step HF* + O* → OH* + F* on Mo(110) with a preadsorbed O coverage of 6.2 nm⁻², periodic surface cell of 1.12 square nanometres by harmonic transition-state theory on r2SCAN+rVV10//rev-vdW-DF2 (remark: the same calculation in rev-vdW-DF2 missed its lab check on clean surfaces' barriers) => log10 of the forward rate constant in s⁻¹ (200 °C, per site at unit coverages) 12.9, log10 of the forward rate constant in s⁻¹ (300 °C, per site at unit coverages) 12.9, log10 of the forward rate constant in s⁻¹ (400 °C, per site at unit coverages) 13.0, log10 of the backward rate constant in s⁻¹ (300 °C, per site at unit coverages) 6.2